Computed values

Calculations on W5RuN6 (P-6m2) with MACE-MPA-0 (machine-learned potential) yield a volume of 9.9 Å³/atom. Calculations on Pt₂LaGe₂ (I4/mmm, no. 139) (lattice parameters set to LaFe₂Ge₂ values) with PET-OMAD-S (machine-learned potential) (remark: without LO-TO splitting) yield a top zone-centre optical mode of 326 cm^-1. Calculations on Al₅TaTi₂ (I4/mmm, no. 139) with PBEsol yield a bulk modulus of 128 GPa. Calculations on α-IrV (uniaxial [010] strain of -2.4%) with HSE06 yield a computed VBM–CBM gap of 0.00 eV.